DFT results

dissociation of adsorbed Al(hfac)(CH3) into adsorbed Al(CH3) and adsorbed hfac on Rh(100), hfac: hexafluoroacetylacetonate / rev-vdW-DF2 (remark: this method puts whole depositions too far uphill) / reaction energy relative to isolated adsorbed species, without coadsorbate interactions: 0.62 eV
the reaction OCHC(C)CHO* → CCCHO* + HCO* on Ir(100) / r2SCAN+rVV10//rev-vdW-DF2 (remark: not checked against measurements) / reaction energy relative to isolated adsorbed species, without coadsorbate interactions: -0.38 eV
reaction TiCpCl3* + SiCl3* → TiCpCl2* + SiCl4* on Si-terminated C49-TiSi2(021) (axes a < c < b) / RPBE//rev-vdW-DF2 (remark: this method puts whole depositions too far uphill; an adsorbed state has a lower form, perhaps behind a barrier; the surface itself rearranges) / reaction energy relative to isolated adsorbed species, without coadsorbate interactions: -0.72 eV
clean Ge(001)-(2×1), reaction SnCl2(g) → SnCl2* (addition to dangling bonds; the Sn atom bridges the two sites) at neighbouring atoms of two dimers in one row (bare Ge and bare Ge), surface supercell of 2.56 nm² / r2SCAN+rVV10 (remark: not checked against measurements; other bonds change too) / E(product) − E(separated reactants): -2.12 eV